Computed values

TiSi2 in Fddd, Si vacancy, with a the shortest axis and c the longest
functional: PBEsol + dilute-defect thermodynamics
remark: the same calculation in r2SCAN missed its lab check on diffusion in compounds
apparent activation energy of defect formation at 300 °C in the perfectly stoichiometric compound: 2.73 eV
apparent defect formation energy at 300 °C, 0.2 at.% excess Si: 3.67 eV
apparent defect formation energy at 300 °C, 0.2 at.% excess Ti: 1.88 eV

copper dialuminide in I4/mcm, Cu_Al center
functional: PBEsol + dilute-defect thermodynamics
remark: not checked against measurements
apparent activation energy of defect formation at 300 °C in the perfectly stoichiometric compound: 0.69 eV
apparent defect formation energy at 300 °C, 0.2 at.% excess Al: 1.37 eV
apparent defect formation energy at 300 °C, 0.2 at.% excess Cu: 0.00 eV

Zr4Al3 in P6/mmm, interstitial Al, Al-Al dumbbell on Al's site, oriented about ⟨112⟩
functional: PBEsol + dilute-defect thermodynamics
remark: not checked against measurements
apparent activation energy of defect formation at 300 °C in the perfectly stoichiometric compound: 4.19 eV
apparent defect formation energy at 300 °C, 0.2 at.% excess Al: 3.38 eV
apparent defect formation energy at 300 °C, 0.2 at.% excess Zr: 5.00 eV

titanium trialuminide in I4/mmm, Al_Ti center, D022 structure
functional: r2SCAN + dilute-defect thermodynamics
remark: not checked against measurements; uses lower magnetic states in which it wasn't relaxed
apparent activation energy of defect formation at 300 °C in the perfectly stoichiometric compound: 1.34 eV
apparent defect formation energy at 300 °C, 0.2 at.% excess Al: 0.00 eV
apparent defect formation energy at 300 °C, 0.2 at.% excess Ti: 2.68 eV

Al8Mo3 in C2/m, Mo_i center, in an open site, not as a dumbbell, lowest such form found, cell with β = 101°
functional: RPBE + dilute-defect thermodynamics
remark: not checked against measurements
apparent activation energy of defect formation at 300 °C in the perfectly stoichiometric compound: 5.24 eV
apparent defect formation energy at 300 °C, 0.2 at.% excess Al: 6.61 eV
apparent defect formation energy at 300 °C, 0.2 at.% excess Mo: 4.09 eV

Ru2Si in Pnma, Ru on Si's site paired with interstitial Si, lowest such form found
functional: PBEsol + dilute-defect thermodynamics
remark: not checked against measurements
apparent activation energy of defect formation at 300 °C in the perfectly stoichiometric compound: 3.64 eV
apparent defect formation energy at 300 °C, 0.2 at.% excess Ru: 3.29 eV
apparent defect formation energy at 300 °C, 0.2 at.% excess Si: 3.98 eV

hafnium disilicide in Cmcm, Hf_i center, in an open site, not as a dumbbell, lowest such form found
functional: PBEsol + dilute-defect thermodynamics
remark: not checked against measurements
apparent activation energy of defect formation at 300 °C in the perfectly stoichiometric compound: 6.23 eV
apparent defect formation energy at 300 °C, 0.2 at.% excess Hf: 4.58 eV
apparent defect formation energy at 300 °C, 0.2 at.% excess Si: 7.06 eV

calcium monosilicide in Cmcm, V_Ca center
functional: r2SCAN + dilute-defect thermodynamics
remark: this method missed its lab check on diffusion in compounds; uses lower magnetic states in which it wasn't relaxed
apparent activation energy of defect formation at 300 °C in the perfectly stoichiometric compound: 1.41 eV
apparent defect formation energy at 300 °C, 0.2 at.% excess Ca: 2.81 eV
apparent defect formation energy at 300 °C, 0.2 at.% excess Si: 0.24 eV